Calculated properties

When the reaction Ti(CH3)(NH2)Cp2* → Ti(NH2)Cp2* + CH3* on N/Ti-terminated TiN(100) is calculated with r2SCAN+rVV10//rev-vdW-DF2 (remark: the same calculation in rev-vdW-DF2 missed its lab check; only an estimate, as no saddle converged), the energy barrier for the surface reaction from the adsorbed initial state is 0.30 eV.
When thermal ALD of MoSi$_2$ on Si-terminated hexagonal MoSi$_2$(10$\bar{1}$1) from MoI$_4$, then Si$_2$Cl$_6$, then H$_2$ (doses: 10 Pa for 2 s then 100 Pa for 10 s then 100 Pa for 10 s, with 5 s purges) is calculated with a mean-field microkinetic model on rev-vdW-DF2 (worse than guessing on published processes) (remark: this model missed its lab check; growth from the precursor alone may be false; saturation is unsure, as dense layers rebuild the surface; unlimited, CVD-like growth from an endless supply of gas, off the film's composition, with solid MoI2 favoured), the net growth per cycle of molybdenum at a deposition temperature of 200 °C is 7.4 atoms/nm², the net growth per cycle of silicon at a deposition temperature of 200 °C is 0.00 atoms/nm², the net growth per cycle of molybdenum at a deposition temperature of 300 °C is 650 atoms/nm², the net growth per cycle of silicon at a deposition temperature of 300 °C is 0.054 atoms/nm², the net growth per cycle of molybdenum at a deposition temperature of 400 °C is 17000 atoms/nm² and the net growth per cycle of silicon at a deposition temperature of 400 °C is 0.40 atoms/nm².
We ran binary-encounter-Bethe (BEB) theory on G0W0 levels//ωB97X-D3(BJ) on gaseous GaCl2(OiPr) (name: dichloro(isopropoxo)gallium) (remark: not checked against measurements) and found that its electron energy at the ionization cross section maximum is 76 eV.
We ran r2SCAN+rVV10 on an individual Pt adatom on Ta(110) at +3% (tensile) in-plane biaxial strain (remark: this method missed its lab check on metal adatoms; the program warned about an electronic state) and found that its adatom adsorption energy, E$_{ads}$ = E(slab+atom) − E(slab) − E(atom) is -7.588 eV.
When a surface N atom (bonded to H and Si, and to Sb of the adsorbate; accepting an H bond from N, donating an H bond to N; level with the adsorbate-free surface's top heavy atom) beside the adsorbed product of the step N-H* + SbCl3 → N-SbCl2* + HCl on NH$_2$/NH-terminated β-Si$_3$N$_4$(0001) with 6.0 NH$_2$ nm⁻² and 6.0 NH nm⁻² (adsorbate coverage of 0.67 per nm²) is calculated with r2SCAN on r2SCAN+rVV10 geometries (remark: the product may have lower forms), the Bader effective charge of nitrogen in the ground state is -1.74 e.
When an O vacancy with 2 N in place of 2 O beside it near the interface of Al2O3 on As-terminated In0.5Ga0.5As(001) (1.0 Å into the amorphous Al2O3 from interface 1, the upper As-terminated (001) face of In0.5Ga0.5As against Al2O3) is calculated with r2SCAN (remark: one site in one model; one charge is only metastable; the glass itself may hold the carrier; includes a wider rearrangement of the stack; its depth differs with its charge; the same calculation in HSE06 missed its lab check), the 0/-2 trap level above the In$_{0.5}$Ga$_{0.5}$As valence band edge is 1.05 eV.
When the V$_{Ge}$–Ga$_{Ge}$ pair in Ge (at the measured lattice, charge -2, spin 1/2, about Cs symmetry, nucleus: Ge with 4 Ge at 2.45 Å, 4.29 Å from the atom with the most spin, mean of 2 alike) is calculated with DD-PBE0 on HSE06 geometries (remark: probably depends on the cell's size; sensitive to the k-mesh; the isotropic part lacks core polarization), the ⁷³Ge isotropic HF parameter a is -3.70 MHz and the ⁷³Ge anisotropic hf coupling A$_{aniso}$ (A∥ = A$_{iso}$ + 2A_aniso) is -1.07 MHz.
When a C atom (in C4H10NSi; bonded to 2 H and Si, and to 2 Ti of the surface) of reacted SiMe2(NMe2)2 (split into C4H10NSi (on Ti), 2 × H (on Ti) and C2H6N (on Ti)) on clean (0001) surface of titanium (adsorbate coverage of 0.84 per nm²) is calculated with PBEsol ΔSCF on r2SCAN+rVV10 geometries (remark: not checked against measurements; other products may be lower), the work-function-corrected C 1s BE shift (adsorbate-free surface Φ added) relative to C bonded to 3 H and Si in gas-phase Me2Si(NMe2)2 is -1.28 eV.
When an ordered monolayer of the phosphonic acid C10H6F17O3P (R-PO(OH)2 → RPO3* + H2, R = 1H,1H,2H,2H-perfluorodecyl) on (111) face of bare silver (grafting density 2.78 molecules/nm², 1 per simulation cell) is calculated with optB88-vdW on rev-vdW-DF2 geometries (remark: this kind of calculation missed its lab check; such changes were mostly too negative; noisy by about 0.05 eV), the ΔWF upon coating is 2.02 eV.
When an added bromine atom in amorphous Ti$_{37}$Al$_{27}$C$_{36}$ (in one cell, at the most stable site, with nearby atoms Al 2.51, Ti 2.62, Ti 2.66, Ti 2.74 Å away, without zero-point energy) is calculated with r2SCAN (remark: not checked against measurements; the glass itself settled at a site, which makes this unsure; a most stable site has a host atom moved to another place, and a lower one may have been missed; a learned potential made the glass), the solution energy per atom at the most stable site relative to Br$_2$ gas is -0.14 eV.
When a water molecule added to amorphous indium–gallium oxide (In:Ga = 1:5), either intact or as two hydroxyl groups (at a site beside a void where it rests at charge 0 as two hydroxyls, with O bonded to Ga at 1.92 Å, In at 2.15 Å, and O bonded to Ga at 1.95 Å, In at 2.18 Å, Fermi level at the conduction band minimum, against water vapour) is calculated with DD-PBE0 (remark: a learned potential made the glass; not checked against measurements, and a related check on crystals missed; without dispersion; one site in one model; includes a lasting rearrangement of the glass), the formation energy at charge 0 is -0.66 eV.
When an O atom (bonded to 2 In and 2 Ga; 3.26 Å from the defect) at an O vacancy (charge +2; the missing O was bonded to 1 In and 3 Ga; nearest metals Ga at 2.2 Å, Ga at 2.3 Å, Ga at 2.3 Å, In at 2.7 Å and Ga at 3.0 Å) in amorphous In-Ga oxide (In:Ga = 1:1) is calculated with HSE06 on r2SCAN geometries (remark: such values missed their lab check; a learned potential made the glass; the sign means little, as η is near 1), the ¹⁷O quadrupole coupling C_Q (eQV_zz/h) is -1.94 MHz.
When the Sc$_{Hf}$–Ga$_{Hf}$ pair in ordered Hf$_{0.5}$Zr$_{0.5}$O$_2$ [Pc, no. 7] (polar orthorhombic phase, Hf and Zr in alternate (001) planes, charge -1, spin 1/2, about C1 symmetry, nucleus: O with 1 Ga at 2.00 Å, 1 Zr at 2.34 Å and 1 Sc at 2.41 Å, with the most spin) is calculated with HSE06 (remark: this charge is never the stable one), the principal component of A(¹⁷O) with the smallest absolute value is 74.4 MHz, the intermediate-magnitude principal value of the ¹⁷O hyperfine tensor is 76.2 MHz, the largest-magnitude principal value of the ¹⁷O hyperfine tensor is -298 MHz and the core spin-polarisation contribution to A$_{iso}$(¹⁷O) is 107 MHz.
When the reaction O-H* + WF6 → O-WF5* + HF (first ligand exchange) on amorphous Al$_2$O$_3$ surface with an OH density of 7.2 nm⁻² (in-plane supercell area 1.11 nm²) is calculated with transition-state theory on ωB97M-V//r2SCAN+rVV10 (remark: r2SCAN+rVV10 missed its lab check on barriers; one patch of a glass that a learned potential made; other bonds change too; the products lie above the transition state), the log k (base 10, s⁻¹) referenced to the adsorbed state, T = 100 °C is 7.1, the log k (base 10, s⁻¹) referenced to the adsorbed state, T = 200 °C is 8.1, the log k (base 10, s⁻¹) referenced to the adsorbed state, T = 300 °C is 8.8 and the log k (base 10, s⁻¹) referenced to the adsorbed state, T = 400 °C is 9.3.
When Ca impurity in NTa$_2$ [P$\bar{3}$1m, no. 162] (chemical-potential range limited by precipitation of the pure elements or by vacancies forming spontaneously, without other compounds as competing phases) is calculated with PBEsol on r2SCAN geometries (remark: the same calculation in r2SCAN missed its lab check), the Q (V_Ta mechanism, equilibrium, Ta-rich, from the most stable site) is 6.44 eV and the equilibrium E$_a$ for Ta-vacancy-assisted diffusion from the ground-state site, N-rich is 4.86 eV.
We ran r2SCAN+rVV10 + spin-orbit coupling on Ca_W in free-standing monolayer 2H-WSe$_2$ (remark: such values missed their lab check) and found that its (2−/−) double acceptor level above the valence band is 1.51 eV, its (2−/−) double acceptor level below the conduction band is -0.10 eV and its CTL (-1/-2) w.r.t. vacuum is -3.58 eV.
We ran PBE0-D3(BJ)//ωB97X-D3(BJ) on an intermediate in the gas-phase formation of ReHF$_5$ and Al(CH$_3$)$_2$F from ReF$_6$ and AlH(CH$_3$)$_2$ via ligand exchange (doublet, both the original and the newly formed bonds present) (remark: not checked against measurements; strong spin-orbit coupling is left out) and found that its 298 K enthalpy referenced to the isolated reactants is -135.7 kJ mol⁻¹.
We ran r2SCAN+rVV10 on the reaction As-As + HF → As-F + H-As of one molecule with one As-As bond in amorphous As2Se3 (at one 2.57 Å bond picked for a low product, with the attacked As bonded to 2 Se and 1 As, and the leaving As to 2 Se and 1 As at angles of 97° and 98° to the bond, with the molecule beside it, before it reacts) (remark: a learned potential made the glass) and found that its separation between the attacked As and the departing As is 2.54 Å, its separation between the As under attack and the incoming molecule's F is 2.95 Å, its F(molecule)–H(transferred) distance is 0.97 Å and its distance d(As–H) between the leaving and transferred atoms is 6.16 Å.
We ran HSE06 on r2SCAN geometries on an O atom (bonded to 1 In and 2 Ga; 3.52 Å from the defect) at an O vacancy with one H 3.6 Å away (charge -1; as H on metal; the missing O was bonded to 2 In and 1 Zn; the metals nearest to the vacant site are Zn at 1.4 Å, Ga at 1.5 Å, In at 2.4 Å, Zn at 2.9 Å and Zn at 3.5 Å) in amorphous InGaZnO4 (cooled at 3 K/ps) (remark: such values missed their lab check; a learned potential made the glass; metals trap two of the electrons, and in HSE06 such forms are almost never as stable as charge +1) and found that its ¹⁷O quadrupole coupling C_Q (eQV_zz/h) is 6.03 MHz.
When La on W's site in amorphous W2C (mean over sites) is calculated with r2SCAN (remark: not checked against measurements; a learned potential made the glass; some hops end in hardly any well; only 1 site gave a value; sites were chosen for an easy hop of the host's atom), the barrier to jump into a neighbouring W vacancy is 0.33 eV.
When the V$_{O}$–Sc$_{Hf}$ pair in monoclinic HfO$_2$ [P2$_1$/c, no. 14] (on O bonded to 4 Hf at 2.20 Å on average, magnetization 1 μB per cell at charge 0 and 0 μB per cell at charge -1, not the lowest-energy form at charge 0) is calculated with HISS (remark: this method missed its lab check), the (−/0) acceptor level above the valence band is 4.65 eV and the (−/0) acceptor level below the conduction band is 1.92 eV.
We ran ωB97M-V/SMD//B3LYP-D4 on HF$_2$⁻-induced splitting of Si(OH)F$_2$-GeH$_3$ (SiGe model cluster) at its Si–Ge bond under aqueous conditions (associative attack at 1 molar etchant, with 3 more water molecules included explicitly) (remark: this method missed its lab check; ωB97M-V's barriers for Ge and SiGe are far above those from measured etch rates) and found that its ΔE‡_elec(gas) contribution to ΔG‡ (25 °C) is 52.0 kJ mol⁻¹, its ΔΔG‡_solv (continuum model, 25 °C) is -7.1 kJ mol⁻¹, its ZPE correction to the activation free energy at 25 °C is -4.6 kJ mol⁻¹, its thermal enthalpy contribution to ΔG‡ at 25 °C is -3.6 kJ mol⁻¹ and its entropic contribution (−TΔS‡) to the Gibbs free energy of activation at 25 °C is 6.1 kJ mol⁻¹.
When the monoclinic β polymorph of Ga$_2$O$_3$ (C2/m) with Ga-site Se doping (site fraction 4.17%, dopant density 1.6×10²¹/cm³) (ordered neutral dopants, site CN = 4 (O neighbors), undoped-host lattice (r2SCAN), site sym. m, w/o SOC) is calculated with LAK on r2SCAN geometries (remark: not checked against measurements; another form is close in energy, and other methods may prefer it), the selenium character of the conduction band edge is 2.0 % and the conduction band edge spin splitting (minority minus majority) is 0.020 eV.
When an O atom (bonded to 2 Ga and 1 Zn; 3.06 Å from the defect) at an O vacancy (charge +2; the missing O was bonded to 2 In, 1 Ga and 1 Zn; nearest metals In at 2.5 Å, Zn at 2.5 Å, In at 2.6 Å, Ga at 3.1 Å and Ga at 3.1 Å) in a-InGaZnO (In:Ga:Zn = 3:2:1) is calculated with HSE06 on r2SCAN geometries (remark: such values missed their lab check; a learned potential made the glass), the ¹⁷O quadrupole coupling C_Q (eQV_zz/h) is 5.70 MHz.